Calculations on Al$_4$P$_3$As (space group Amm2) ((010) in-plane biaxial strain of -4.5%) with SCAN0 yield a theoretical bandgap energy of 2.14 eV.
Measurements on unstrained CoAl (Pm-3m) find a band gap of 0 eV (metallic, no gap). Calculations on B2 CoAl (space group Pm$\bar{3}$m) (sheared by +3% between the [001] and [110] axes) with LDA yield a theoretical bandgap energy of 0.00 eV.
Calculations on Li4SSe (space group R-3m) with PBEsol yield a theoretical bandgap energy of 2.83 eV.
Calculations on Sc2RuNi (space group P4/mmm) with r²SCAN yield a theoretical bandgap energy of 0.00 eV.
Calculations on SrTiNb$_2$O$_8$ (space group C2/m) (lattice parameters set to SrGeNb$_2$O$_8$ values) with HSE12s yield a theoretical bandgap energy of 4.82 eV.
Calculations on CsAgAlF$_6$ (space group C2) with SOGGA yield a theoretical bandgap energy of 0.00 eV.
With r2SCAN+SOC, we obtain for Ag$_2$ZnSiS$_2$Se$_2$ (space group Fmm2) a theoretical bandgap energy of 0.99 eV.
Calculations on V$_2$Ag$_5$Au$_3$ (space group Amm2) with BEEF-vdW yield a theoretical bandgap energy of 0.00 eV.
Calculations on ZrSeHCl (space group R3m) with HSEsol yield a theoretical bandgap energy of 2.58 eV.
With WC, we obtain for Zr2InAl (space group P4/mmm) a theoretical bandgap energy of 0.00 eV.
With r²SCAN, we obtain for Ca3ZnO4 (space group Cmmm) (-0.8% uniaxial strain along [001]) a theoretical bandgap energy of 3.65 eV.
With PBEsol+SOC, we obtain for TiMnRhSn (space group F$\bar{4}$3m) a theoretical bandgap energy of 0.00 eV.
Calculations on Ba$_2$SF$_2$ (space group P$\bar{3}$m1) with TASK yield a theoretical bandgap energy of 5.13 eV.
Calculations on SnHg2TeSSe (space group P21) (at 1 GPa) with CAM-B3LYP yield a theoretical bandgap energy of 2.98 eV.
With B3PW91, we obtain for MnTiF$_6$ (space group R$\bar{3}$) a theoretical bandgap energy of 4.03 eV.
With evGW0@r2SCAN, we obtain for K$_2$LiSb (space group F$\bar{4}$3m) a theoretical bandgap energy of 2.21 eV.
With HSE12, we obtain for YLuV$_2$Se$_8$ (space group I$\bar{4}$) ((001) in-plane biaxial strain of +0.75%) a theoretical bandgap energy of 1.16 eV.
With M08-SO, we obtain for Ga$_2$B$_4$As$_3$Sb$_3$ (space group P3m1) ((0001) in-plane biaxial strain of +1%) a theoretical bandgap energy of 3.01 eV.
With B3LYP, we obtain for In$_3$GaAlN$_5$ (space group R3m) a theoretical bandgap energy of 1.58 eV.
In the lab, La2O3 (P-3m1) shows a band gap of 5.4 eV. Calculations on La$_2$O$_3$ (space group P4$_2$/mcm) with r²SCAN yield a theoretical bandgap energy of 1.70 eV.
Calculations on Ca$_2$LaTaO$_6$ (space group C2/m) with HSE06 yield a theoretical bandgap energy of 4.93 eV.
Calculations on Cd2SnO4 (space group Pbam) with r²SCAN yield a theoretical bandgap energy of 1.13 eV.
With HSE06, we obtain for V$_4$Cr$_3$Fe (space group C2) a theoretical bandgap energy of 0.00 eV.
Calculations on BaCaAu$_2$P$_2$ (space group P$\bar{3}$m1) with BLYP yield a theoretical bandgap energy of 0.00 eV.